Calculated properties

Crystal & Symmetry & Case & Theory & Result \\
\hline
Ra2MgMoO6 & Fm-3m, #225 & at T = 600 K & DFT (r2SCAN) & lattice thermal conductivity κL 2.8 W/(m·K); isotopically pure κph 2.8 W/(m·K); lattice thermal conductivity at a grain size of 100 nm 2.2 W/(m·K); lattice component of thermal diffusivity 1.0 mm²/s; CV/V 2.80 MJ/(m³ K); specific-heat-weighted anharmonic phonon linewidth in percent of frequency 5.6 \\
CaZnO2 & Pna2_1, #33 & at T = 300 K & DFT (r2SCAN) & a-axis phonon thermal conductivity κph 5.7 W/(m·K); lattice thermal conductivity along the b axis 6.1 W/(m·K); lattice part of the thermal conductivity along c 7.8 W/(m·K) \\